We ran DFT-r2SCAN on tetragonal PbAg2O2 (I41/amd) (remark: doubtful) and found that its directional harmonic mean hole mass ⟨1/mh*⟩⁻¹ is 1.310 m0.

We ran SCAN on GaMn (Pm-3m) (remark: not the ground state) and found that its net magnetic moment μ is 0.0 μ_B/atom.

When Sn3N4 (I-43d) is calculated with DFT-r2SCAN (remark: without LO-TO splitting), the highest optical phonon frequency at Γ is 728 cm^-1.

We ran DFT (LDA) on cubic K2TaNbO6 (Fm-3m) (remark: doubtful) and found that its directional harmonic mean hole mass ⟨1/mh*⟩⁻¹ is 1.464 m0.

When monoclinic PdNi3Ge4 (Pm) is calculated with PET-OMat-S (machine-learned potential), the formation energy per atom is -0.3 eV/atom.

When WC-type niobium mononitride is calculated with MACE-MPA-0 (machine-learned potential), the min. optical phonon freq. at Γ (imag. as negative) is 525.0 cm^-1.

When h-boron nitride is calculated with GW (G0W0 from PBEsol), the theoretical electronic band gap is 5.1 eV. When it is measured, the band gap is 6.4 eV (hexagonal, approximate).

We ran DFT-HSE06 on monoclinic VSnTe4 (P2/m) and found that its largest local magnetic moment (spin contribution) is 1.770 Bohr magnetons.